Simulation summary

nonpolar layered hexagonal AlN with its layers held flat and zinc substituting for 8.33% of the cations and oxygen for 8.33% of the anions, σ = 0, single SQS configuration, Al44Zn4N44O4; r2SCAN meta-GGA (remark: not checked against measurements); unit-cell edge length a: 3.300 angstrom; c lattice parameter: 4.184 angstrom
diffusion of the interstitial H along the Σ5 (210)[001] symmetric tilt grain boundary in L12 Al3Sc; r2SCAN meta-GGA (remark: not checked against measurements); diffusion barrier along [001]: 0.40 eV; diffusion barrier along [1-20]: 0.49 eV; lowest-direction migration energy relative to bulk: 0.24 eV; migration barrier in the easiest direction minus the bulk's, plus the segregation energy: -0.23 eV
S-doped Ru(10-10) (one substitutional S in the topmost layer); BEEF-vdW on rescaled rev-vdW-DF2 geometries (remark: the same calculation in rev-vdW-DF2 missed its lab check on pure metals; metastable, as the impurity lies lower away from the site); substitution energy of S for Ru (S referenced to gas-phase H2S minus H2, Ru to solid Ru): -1.08 eV; segregation energy relative to the equivalent site 4.6 Å below the surface (negative if this site is favored): -3.12 eV
otherwise H-covered Si(001)-(2×1) with SB steps (rebonded), reaction SiH4(g) → SiH3* + H* (dissociative adsorption; SiH3 goes to the Ge atom and H to the Si atom) at two neighbouring rebonded atoms at a step's foot (bare Si and bare Ge), surface supercell of 4.73 nm²; HSE06-D3(BJ)//r²SCAN+rVV10 (remark: not checked against measurements); energy of adsorption before reaction, with negative values for bound states: -0.45 eV; reaction energy relative to the separated reactants: -2.42 eV
gaseous Se(CF3)Cl⁻, doublet, anion of: chloro(trifluoromethyl)selenium; ωB97X-D3(BJ); zero-point vibrational energy: 0.395 eV; lowest harmonic vibrational wavenumber: 44 cm^-1; highest normal-mode frequency (harmonic): 1128 cm^-1
gaseous IrOCl4⁺, singlet, rearranged, cation of: tetrachlorooxoiridium; ωB97X-D3(BJ); d(Ir–O): 1.635 angstrom; Ir-Cl distance (min.): 2.185 angstrom
underdense amorphous InGaZnO4 of density 5.24 g/cm³, O atom (bonded to 2 Ga and 1 Zn; 3.07 Å from the defect) at an O vacancy (charge +2; the missing O was bonded to 1 In, 1 Ga and 1 Zn; nearest metals In at 2.3 Å, Zn at 2.4 Å, Ga at 2.8 Å, In at 3.1 Å and Ga at 3.4 Å); HSE06 on r²SCAN geometries (remark: such values missed their lab check; a learned potential made the glass); ¹⁷O quadrupolar coupling constant C_Q: 5.28 MHz
amorphous phase of In-Ga-Zn-O with 1:3:6 cation stoichiometry, nearest metal to an H on metal at an O vacancy holding two H (charge +2); LAK on r²SCAN geometries (remark: such values missed their lab check; a learned potential made the glass; some sites aren't minima in HSE06; some sites include a lasting rearrangement of the glass); absolute ⁷¹Ga C_Q (mean of 4 sites where that metal is Ga): 19.4 MHz; min abs(C_Q) of ⁷¹Ga for 4 sites with Ga as that atom: 11.0 MHz; highest gallium-71 quadrupolar coupling magnitude C_Q across 4 sites where the atom is gallium: 26.6 MHz; 1σ spread in the absolute ⁷¹Ga quadrupole coupling constant C_Q across 4 sites where the atom is Ga: 6.4 MHz
orthorhombic Si2ON2 (disilicon dinitride oxide) (Cmc21, #36), point defect Se_N; HSE06 hybrid DFT (remark: this method missed its lab check); most positive stable charge state: 1 e; lower end of the stable charge-state range: -3 e
pseudomorphic Co overlayer on Al(110); r²SCAN+rVV10; biaxial misfit strain relative to fcc (110) at equal atomic volume (tensile positive): 14.7 %
formation of NiH2(CO)3 from Ni(CO)3 and H2 by gas-phase oxidative addition; ωB97X-D3(BJ) (remark: a species has a lower, rearranged form; the path may end in a higher isomer of the product); molar reaction entropy ΔrS at T = 298 K and p = 1 bar: -124.9 J/(mol K); ΣZPE(products) − ΣZPE(reactants): 14.5 kJ/mol
decomposition CH3CHCH* → CH2CHCH* + H* over Si-terminated IrSi(011), indexed with b < a < c; RPBE//rev-vdW-DF2 (remark: not checked against measurements); ΔE of reaction with adsorbates at infinite separation: -0.04 eV
a free-standing (-101) film of 8 cation layers cut from monoclinic (P21/c) HfO2, with 1 H2O taken up on each face per 35 Å² cell; r²SCAN+rVV10 (remark: not checked against measurements; sensitive to the arrangement of H); unsigned vacuum potential jump ΔV_vac between opposite faces: 0.01 eV; IP − IP_bare (each from the bulk valence band edge and averaged over both faces): -0.05 eV
gaseous WOCl4(C2H4), name: tetrachloro(ethylene)oxotungsten; binary-encounter-Bethe (BEB) theory on Hartree-Fock orbitals with an ωB97M-V threshold (remark: not checked against measurements; Hartree-Fock's electronic state may differ from DFT's); electron-impact total ionization cross section (TICS) at 100 eV: 20.7 Å²; electron-impact total ionization cross section (TICS) at 200 eV: 16.6 Å²; electron-impact total ionization cross section (TICS) at 500 eV: 9.76 Å²; electron-impact total ionization cross section (TICS) at 1000 eV: 5.92 Å²
gaseous In2(C7H17N2O)2(Me)4 in the saturated vapor over solid In2(C7H17N2O)2(Me)4 (C7H17N2O has SMILES CN(C)CC([O-])CN(C)C), molecular crystal, space group P-1, 1 formula unit per primitive cell, an ordered model of a disordered crystal; PBE0-D4//rev-vdW-DF2 (remark: the same calculation in rev-vdW-DF2 missed its lab check on differences between like compounds; melting and decomposition are ignored; this method overstates metal-organics' vapor pressures, on average over tenfold; a very soft mode may overstate the entropy and pressure); gas-phase mole fraction at the 1 Torr saturation temperature: 1
w-Al0.67Sc0.33N with Zn at 6.25% of the metal sites and charge-balancing vacancies at 2.08% of the N sites, σ = 0, single SQS configuration, Al29Sc16Zn3N47; r²SCAN+rVV10; volume per cation site: 23.26 Å³; lattice constant ratio (c/a): 1.528; average internal cell parameter u, in units of c: 0.3970